First-principles data

Q: What does r²SCAN with HSE06 band edges give for an O-site vacancy in rhombohedral Y3IrO6 (space group R-3) (Wyckoff position 18f (0.04, 0.21, 0.4)) (remark: further charges may be stable)?
A: The number of unpaired electrons (q = +1) is 1 and the number of unpaired electrons (q = 0) is 0.00.

Q: What does r²SCAN with HSE06 band edges give for a Sb-site vacancy in orthorhombic AgNiSbS3 (space group P212121)?
A: The number of unpaired electrons (q = +1) is 0.00, the number of unpaired electrons (q = -1) is 0.00, the number of unpaired electrons (q = -2) is 1 and the number of unpaired electrons (q = -3) is 0.00.

Task: estimate the r²SCAN with HSE06 band edges result for a Mg-on-Ge antisite in tetragonal MgGeP2 (space group I-42d) (remark: further charges may be stable).
Answer: number of unpaired electrons (q = -1) 1 and number of unpaired electrons (q = -2) 0.00

Task: estimate the r²SCAN with HSE06 band edges result for Ti incorporated on the Al sublattice in orthorhombic BaAl4O7 (space group Pmn21) (on the 4b lattice site at 0.12, 0.68, 0.48).
Answer: number of unpaired electrons (q = +1) 0.00, number of unpaired electrons (q = 0) 1 and number of unpaired electrons (q = -1) 0.00